| compound | space group | case | theory | cell volume per atom [A^3/atom] |
|---|---|---|---|---|
| OsTl₂Cl₃Br₃ | Fmm2, orthorhombic | (001) biaxial strain, ε = +1.2% | PBEsol | 26.9 |